First-principles data

We ran rev-vdW-DF2 on MoCl5 on clean Rh(111) (1.01 intact molecules per nm²) (remark: the clean slab may have lower forms) and found that its d_min(Mo_ads-Rh_surf) is 2.42 Å.